Calculated properties

Pt3Te5Se (R3, rhombohedral) was studied in r2SCAN+D3(BJ), where its formation energy equals -0.42 eV/atom.

Within TM, magnesium zirconium trioxide (R-3c, rhombohedral) is found to have a formation energy of -3.11 eV/atom.

As measured, Sr2SiO4 (orthorhombic, Pnma) has a formation enthalpy of -2305 kJ/mol (298 K). distrontium silicate (I4/mmm, tetragonal) was studied in r2SCAN, where its formation energy equals -3.07 eV/atom.

Experiment gives BN (P63/mmc) a formation enthalpy of -60.2 kcal/mol, or -1.31 eV/atom (hexagonal, 298 K, fluorine combustion calorimetry). h-boron nitride was studied in vdW-DF-cx (remark: doubtful: it includes the strain energy of another functional's geometry), where its formation energy equals -1.34 eV/atom.

ZrNbVN3 (P-3m1, trigonal) was studied in r2SCAN+rVV10, where its formation energy equals -1.44 eV/atom.

Measurements on Zn3Ag (P63/mmc) find a formation enthalpy of -21.8 kJ/mol, or -0.0564 eV/atom (298 K). Zn3Ag (P-6m2, hexagonal) was studied in HSE06, where its formation energy equals -0.04 eV/atom.

Within PET-OMAD-S (machine-learned potential), ZrTi2NbN4 (R3m, rhombohedral) is found to have a formation energy of -1.75 eV/atom.

Na2InSbI6 (R3, rhombohedral) was studied in MACE-MPA-0 (machine-learned potential), where its formation energy equals -0.88 eV/atom.

Within PET-OMAD-S (machine-learned potential), Al3P2As (Pmm2, orthorhombic) is found to have a formation energy of -0.52 eV/atom.

Mn3Ni2 (P4/mmm, tetragonal) was studied in PBEsol (remark: doubtful), where its formation energy equals 0.07 eV/atom.

Ta2AuSi (P4/mmm, tetragonal) was studied in rVV10, where its formation energy equals -0.09 eV/atom.

Within r2SCAN+rVV10, ZnCd2O3 (Cmc21, orthorhombic) is found to have a formation energy of -1.35 eV/atom.

Within PBEsol, WTiSi2 (Imm2, orthorhombic) is found to have a formation energy of -0.38 eV/atom.

Within HSE06, Y2ZnPt3 (R-3m) is found to have a formation energy of -1.16 eV/atom.

In the lab, PtAl (P213) shows a formation enthalpy of -47.95 kcal/mol (298 K). B20 PtAl (P213) was studied in HSE06, where its formation energy equals -1.24 eV/atom.

Within LDA, Ba4Mn4Sn3Ge (I4mm, tetragonal) (remark: not the ground state; doubtful: it includes the strain energy of another functional's geometry) is found to have a formation energy of -0.07 eV/atom.